DFT results

Compound; System; Method; Remark; d_min(P-Ru) [Å]; d_min(P-Al) [Å]; Bader charge of the P solute [e]; Grain boundary expansion relative to the clean boundary, measured along the boundary normal [Å]
Σ3 (112) symmetric tilt grain boundary about the [1-10] axis in CsCl-type RuAl, with P substituting for Ru; 2.29 solute atoms/nm²; DFT-r2SCAN; the solute changed the boundary's structure; 2.37; 2.48; -1.09; -0.02